| compound | case | theory | remark | quadrupole coupling C_Q of ⁶⁷Zn [MHz] |
|---|---|---|---|---|
| non-crystalline InGaZnO4 formed by cooling at 3 kelvin per picosecond | Zn atom (bonded to 4 O at 1.89 to 2.10 Å), sample 3, generated by quenching, no defect introduced | HSE06 on r²SCAN geometries | such values missed their lab check; a learned potential made the glass | 25.8 |